Calculated properties

Crystal & Space group & Theory & Result \\
\hline
YCo$_{3}$O$_{6}$ & C2/m & r²SCAN+U & electron DOS effective mass 3.6 m₀; effective density of states in the conduction band at room temperature 1.7e+20 cm^-3; energy separation to the next conduction band 0.11 eV; effective hole mass 2.9 m₀; hole density-of-states effective mass 9.8 m₀; valence-band effective DOS at room temperature 7.7e+20 cm^-3 \\
CeAsO$_{3}$ & P2$_{1}$/m & r²SCAN+U & computed electronic band gap 1.80 eV \\
K6Br5Cl & C2/m & r²SCAN+rVV10 & electric field gradient (EFG) V$_{zz}$ at chlorine nuclei 0.06 ×10²¹ V/m²; chlorine electric field gradient (EFG) asymmetry parameter 0.15; Cl quadrupolar coupling constant C$_{Q}$ (absolute value) 0.119 MHz; highest-frequency Cl NQR line 0.060 MHz \\
Li$_{2}$(UO$_{2}$)$_{3}$(P$_{2}$O$_{7}$)$_{2}$ & P$\bar{1}$ & r²SCAN & effective hole mass 14° away from the [1$\bar{1}$0] direction 4.9 m₀; effective hole mass 7° away from the [110] direction 5.2 m₀; m$_{h}$* (10° from c) 40 m₀ \\
Y$_{12}$Ni$_{6}$Au & Im$\bar{3}$ & r²SCAN & modulus of rigidity 19.8 GPa; Young's modulus 53.4 GPa; Poisson ratio (ν) 0.35; density 5.98 g/cm³; bulk modulus 58.0 GPa; universal anisotropy index A^U 0.00 \\
ordered CdTe$_{0.75}$S$_{0.25}$ & Pmn2$_{1}$ & r²SCAN+rVV10 & elastic constant C$_{11}$ 65.8 GPa; elastic constant C$_{12}$ 39.7 GPa; elastic constant C$_{13}$ 33.2 GPa; elastic constant C$_{22}$ 65.6 GPa; elastic constant C$_{23}$ 32.9 GPa; elastic constant C$_{33}$ 77.8 GPa \\
Zr$_{2}$Pt$_{2}$InSb & I$\bar{4}$2d & r²SCAN & first-neighbor distance r(Pt–Sb) 2.75 angstrom; first-neighbor distance r(Zr–Pt) 2.75 angstrom; first-neighbor distance r(Pt–In) 2.78 angstrom \\
CrTeSe & P2$_{1}$/m & r²SCAN+rVV10 & m(Cr) 2.75 Bohr magnetons; m(Te) -0.18 Bohr magnetons; m(Se) -0.18 Bohr magnetons \\
V$_{2}$CuAl & P4/mmm & r²SCAN & magnetic moment 0.00 μB per atom \\
AuIn6Ge2 & P-62m & r²SCAN & mean Au Bader volume 25.4 Å^3; mean In Bader volume 22.9 Å^3; mean Ge Bader volume 24.5 Å^3 \\
Zr$_{2}$ZnSb & P2$_{1}$/m & r²SCAN & Zr 4d projected DOS at the Fermi level (states/eV per Zr atom) 0.87; Zn 3d projected DOS at the Fermi level (states/eV per Zn atom) 0.022; Sb 5s projected DOS at the Fermi level (states/eV per Sb atom) 0.006; Sb 5p projected DOS at the Fermi level (states/eV per Sb atom) 0.053 \\
ZrIrSi & P-62m & r²SCAN & real part of the dielectric function at 633 nm 13; imaginary dielectric function ε$_{2}$(633 nm) 21 \\